Calculated properties

Formula & Space group & Case & Method & Remark & Result \\
\hline
zinc-blende CdS & F-43m & interstitial Li & r2SCAN & - & Bader charge of the Li atom (defect charge +1) 0.89 e \\
LiF(100) surface & - & top Li atom (originally bonded to 5 F) carrying 1 en (en = ethylenediamine), periodic surface cell, 1.18 nm² in area & r2SCAN+rVV10 & - & Bader charge of the Li atom 0.91 e; total Bader charge of the ligands 0.01 e; outward displacement of the Li atom 0.22 Å; length of the Li atom's shortest bond to the surface 1.96 Å; number of the Li atom's remaining bonds to the surface 5 \\
arsenic triselenide & C2/m, monoclinic & point defect Li$_{i}$ & r2SCAN+rVV10 & - & Bader charge of the Li atom (defect charge +1) 0.89 e \\
Si2CN4 & Aea2 & Li on C's site & r2SCAN & this charge state isn't settled & Bader charge of the Li atom (defect charge +3) 0.91 e; Bader charge of the Li atom (defect charge +2) 0.91 e; Bader charge of the Li atom (defect charge +1) 0.91 e; Bader charge of the Li atom (defect charge 0) 0.90 e; Bader charge of the Li atom (defect charge -2) 0.89 e; Bader charge of the Li atom (defect charge -3) 0.90 e \\